Computed values

Calculations on tetragonal BCu2GaSe4 (I-4, No. 82) with AMSET without the carriers' screening of phonons (r²SCAN's bands fitted to HSE06's, with spin-orbit coupling) yield a Seebeck coefficient with 10¹⁹ electrons per cm³ at 600 K by AMSET of -172 μV/K, a rate at which polar phonons scatter electrons in the pure crystal at 600 K of 27.1 per ps, a share of polar phonons in the pure crystal's scattering of electrons at 600 K of 90 % and a conductivity with 10¹⁹ electrons per cm³ at 600 K by AMSET of 287 S/cm.
Calculations on GaAlSb2 (P-4m2) with AMSET without the carriers' screening of phonons (r²SCAN's bands fitted to HSE06's, with spin-orbit coupling) yield a Seebeck coefficient with 10¹⁹ electrons per cm³ at 600 K by AMSET of -223 μV/K, a rate at which polar phonons scatter electrons in the pure crystal at 600 K of 10.7 per ps, a share of polar phonons in the pure crystal's scattering of electrons at 600 K of 78 % and a conductivity with 10¹⁹ electrons per cm³ at 600 K by AMSET of 643 S/cm.
With AMSET without the carriers' screening of phonons (r²SCAN's bands fitted to HSE06's, with spin-orbit coupling), we obtain for CuPt-ordered AsGa2P a Seebeck coefficient with 10¹⁹ electrons per cm³ at 600 K by AMSET of -345 μV/K, a rate at which polar phonons scatter electrons in the pure crystal at 600 K of 21.6 per ps and a share of polar phonons in the pure crystal's scattering of electrons at 600 K of 76 %.
Calculations on orthorhombic Ba4In2Se5Te2 (Imm2, No. 44) (temperature: 600, bands: hse06, carriers: electrons, doping: 19) with AMSET without the carriers' screening of phonons (r²SCAN's bands fitted to HSE06's, with spin-orbit coupling) yield a Seebeck coefficient with 10¹⁹ electrons per cm³ at 600 K by AMSET of -304 μV/K, a peak power factor with electrons at 600 K by AMSET of 2.3 μW/(cm K²), a peak power factor with electrons at 600 K by AMSET along the best axis of 6.5 μW/(cm K²), a ratio of the best axis's peak power factor with electrons at 600 K by AMSET to the worst axis's at that doping of 1000 and a peak figure of merit with electrons at 600 K for an assumed lattice of 0.12.
With AMSET without the carriers' screening of phonons (r²SCAN's bands fitted to HSE06's, with spin-orbit coupling), we obtain for tetradymite-type Bi2SeTe2 (R-3m, No. 166) a Seebeck coefficient with 10¹⁹ electrons per cm³ at 600 K by AMSET of -199 μV/K and a rate at which polar phonons scatter electrons in the pure crystal at 600 K of 73.5 per ps.
With AMSET without the carriers' screening of phonons (r²SCAN's bands fitted to HSE06's, with spin-orbit coupling), we obtain for tetragonal CdGe2P4Zn (I-4, No. 82) a Seebeck coefficient with 10¹⁹ electrons per cm³ at 600 K by AMSET of -311 μV/K, a rate at which polar phonons scatter electrons in the pure crystal at 600 K of 22.7 per ps, a share of polar phonons in the pure crystal's scattering of electrons at 600 K of 84 % and a conductivity with 10¹⁹ electrons per cm³ at 600 K by AMSET of 216 S/cm.
Calculations on tetragonal CdHg2S4Zn (I-4, No. 82) (temperature: 600, bands: hse06, carriers: electrons, doping: 19) with AMSET without the carriers' screening of phonons (r²SCAN's bands fitted to HSE06's, with spin-orbit coupling) yield a Seebeck coefficient with 10¹⁹ electrons per cm³ at 600 K by AMSET of -155 μV/K, a peak power factor with electrons at 600 K by AMSET of 3.0 μW/(cm K²), a peak power factor with electrons at 600 K by AMSET along the best axis of 3.0 μW/(cm K²), a ratio of the best axis's peak power factor with electrons at 600 K by AMSET to the worst axis's at that doping of 1.1 and a peak figure of merit with electrons at 600 K for an assumed lattice of 0.15.
Calculations on monoclinic Ag2Ga2STe3 (C2, No. 5) with AMSET without the carriers' screening of phonons (r²SCAN's bands fitted to HSE06's, with spin-orbit coupling) yield a Seebeck coefficient with 10¹⁹ electrons per cm³ at 600 K by AMSET of -150 μV/K, a rate at which polar phonons scatter electrons in the pure crystal at 600 K of 40.8 per ps, a share of polar phonons in the pure crystal's scattering of electrons at 600 K of 92 % and a conductivity with 10¹⁹ electrons per cm³ at 600 K by AMSET of 274 S/cm.
Calculations on trigonal Se4SnZr (P-3m1, No. 164) (temperature: 600, bands: hse06, carriers: electrons, doping: 19) with AMSET without the carriers' screening of phonons (r²SCAN's bands fitted to HSE06's, with spin-orbit coupling) yield a Seebeck coefficient with 10¹⁹ electrons per cm³ at 600 K by AMSET of -410 μV/K, a peak power factor with electrons at 600 K by AMSET of 15.7 μW/(cm K²), a peak power factor with electrons at 600 K by AMSET along the best axis of 23.7 μW/(cm K²), a ratio of the best axis's peak power factor with electrons at 600 K by AMSET to the worst axis's at that doping of 60.3 and a peak figure of merit with electrons at 600 K for an assumed lattice of 0.59.
With AMSET without the carriers' screening of phonons (r²SCAN's bands fitted to HSE06's, with spin-orbit coupling), we obtain for SnGe4Te4Se (R3m) a Seebeck coefficient with 10¹⁹ electrons per cm³ at 600 K by AMSET of -313 μV/K, a rate at which polar phonons scatter electrons in the pure crystal at 600 K of 32.9 per ps, a share of polar phonons in the pure crystal's scattering of electrons at 600 K of 73 % and a conductivity with 10¹⁹ electrons per cm³ at 600 K by AMSET of 306 S/cm.
Calculations on chalcopyrite copper gallium telluride with AMSET without the carriers' screening of phonons (r²SCAN's bands fitted to HSE06's, with spin-orbit coupling) yield a Seebeck coefficient with 10¹⁹ electrons per cm³ at 600 K by AMSET of -283 μV/K and a rate at which polar phonons scatter electrons in the pure crystal at 600 K of 24.0 per ps.
With AMSET without the carriers' screening of phonons (r²SCAN's bands fitted to HSE06's, with spin-orbit coupling), we obtain for monoclinic AsMgPSn (Cc, No. 9) (temperature: 600, bands: hse06, carriers: electrons, doping: 19) a Seebeck coefficient with 10¹⁹ electrons per cm³ at 600 K by AMSET of -153 μV/K, a peak power factor with electrons at 600 K by AMSET of 8.1 μW/(cm K²), a peak power factor with electrons at 600 K by AMSET along the best axis of 9.8 μW/(cm K²), a ratio of the best axis's peak power factor with electrons at 600 K by AMSET to the worst axis's at that doping of 1.6 and a peak figure of merit with electrons at 600 K for an assumed lattice of 0.37.
With AMSET without the carriers' screening of phonons (r²SCAN's bands fitted to HSE06's, with spin-orbit coupling), we obtain for tetragonal copper indium telluride (I-42d, No. 122) a Seebeck coefficient with 10¹⁹ electrons per cm³ at 600 K by AMSET of -125 μV/K, a rate at which polar phonons scatter electrons in the pure crystal at 600 K of 19.2 per ps, a share of polar phonons in the pure crystal's scattering of electrons at 600 K of 91 % and a conductivity with 10¹⁹ electrons per cm³ at 600 K by AMSET of 572 S/cm.
Calculations on chalcopyrite zinc tin phosphide with AMSET without the carriers' screening of phonons (r²SCAN's bands fitted to HSE06's, with spin-orbit coupling) yield a Seebeck coefficient with 10¹⁹ electrons per cm³ at 600 K by AMSET of -422 μV/K, a rate at which polar phonons scatter electrons in the pure crystal at 600 K of 31.2 per ps, a share of polar phonons in the pure crystal's scattering of electrons at 600 K of 86 % and a conductivity with 10¹⁹ electrons per cm³ at 600 K by AMSET of 135 S/cm.
With AMSET without the carriers' screening of phonons (r²SCAN's bands fitted to HSE06's, with spin-orbit coupling), we obtain for tetragonal Al2SnTe (I-42d, No. 122) a Seebeck coefficient with 10¹⁹ electrons per cm³ at 600 K by AMSET of -442 μV/K, a rate at which polar phonons scatter electrons in the pure crystal at 600 K of 30.0 per ps, a share of polar phonons in the pure crystal's scattering of electrons at 600 K of 73 % and a conductivity with 10¹⁹ electrons per cm³ at 600 K by AMSET of 127 S/cm.